DFT results

compound & symmetry & case & functional & remark & binding energy of the lowest-energy configuration found (positive = attractive) [eV] \\
\hline
cubic copper & Fm-3m & Ag-C pair (Ag on Cu's site and interstitial C), periodic simulation cell of 108 sites & DFT (r2SCAN) & not checked against measurements & 0.090 \\